Computed values

When LuHfPd2 (Pm) is calculated with r²SCAN+SOC (remark: doubtful: it includes the strain energy of another functional's geometry), the energy of mixing from LuPd and HfPd in the Cmcm structure is 19.69 meV/atom.